Simulation summary

RPBE gives γ-CuTi-type AgTi (100) (7.2 Å thick film) (remark: doubtful: it includes the strain energy of another functional's geometry) a surface energy of 1.47 J m⁻². PBE+D2 predicts that hexagonal ILi (101̄0) (4.0 Å thick film) (remark: doubtful: it includes the strain energy of another functional's geometry) has a surface energy of 0.21 J m⁻². LDA predicts that thortveitite-type In₂O₇Si₂ (110) (15.6 Å thick film) (remark: doubtful: it includes the strain energy of another functional's geometry) has a surface energy of 1.28 J m⁻². PET-OMat-S+D3(BJ) (machine-learned potential) gives the (110) surface of ZnTe [F-43m] (8.7 Å film) a surface energy of 0.45 J m⁻². Measurements on the (110) surface of ZnTe (F-43m) find a surface energy of 0.56 J/m² ((110) face, fracture energy, fracture experiments). LDA gives tetragonal calcium iron cobalt phosphide CaFeCoP₂ (100) [I4̄m2] (5.7 Å thick film) (remark: doubtful) a surface energy of 2.05 J m⁻². rVV10 predicts that orthorhombic GeSc₂SeTe₃ (010) [Imm2] (8.8 Å thick film) (remark: doubtful: it includes the strain energy of another functional's geometry) has a surface energy of 0.47 J m⁻². BLYP predicts that C40 Si₂V (0001) [P6₄22] (10.5 Å thick film) (remark: doubtful: it includes the strain energy of another functional's geometry) has a surface energy of 1.45 J m⁻². WC predicts that the (001) surface of Ti3CN2 [Immm] (9.0 Å film) (remark: doubtful: it includes the strain energy of another functional's geometry) has a surface energy of 3.07 J m⁻². PBEsol predicts that the (110) face of sodium chloride NaCl (9.9 Å thick film) has a surface energy of 0.36 J m⁻². In experiments on NaCl (Fm-3m), the surface energy is 0.3 J/m² (in air, splitting). r2SCAN predicts that the (10-10) surface of Mo3CrN4 [P-3m1] (7.4 Å film) (remark: doubtful) has a surface energy of 2.31 J m⁻². PBEsol gives the (100) surface of CdO [P42/mnm] (12.2 Å film) a surface energy of 0.56 J m⁻². In experiments on CdO (Fm-3m), the mean surface energy is 0.5 J/m² (rough surface enthalpy from heat of dissolution of powder, heat of solution calorimetry). PBEsol gives orthorhombic intermetallic Fe₂CoNi (110) [Pmmm] (6.2 Å thick film) (remark: doubtful: it includes the strain energy of another functional's geometry) a surface energy of 2.73 J m⁻². WC gives the (111) surface of Na2O [Fm-3m] (16.0 Å film) (remark: doubtful: it includes the strain energy of another functional's geometry) a surface energy of 0.36 J m⁻². PBEsol predicts that the (11-20) surface of NaNbSe2 [P63/mmc] (8.8 Å film) has a surface energy of 1.13 J m⁻². LDA predicts that cubic zirconium platinum silicide ZrPtSi (110) [F4̄3m] (4.3 Å thick film) (remark: doubtful: it includes the strain energy of another functional's geometry) has a surface energy of 2.32 J m⁻². PBE+D3 predicts that the (10-10) surface of wurtzite ZnO [P63mc] (14.2 Å film) (remark: doubtful: it includes the strain energy of another functional's geometry) has a surface energy of 1.13 J m⁻².